Formula	Symmetry	Method	Magnetic moment per atom [μB per atom]
CuPuCl6	C2/m, no. 12	r2SCAN+rVV10	0.38
CrIrPd2	P4/mmm, no. 123	r2SCAN	0.00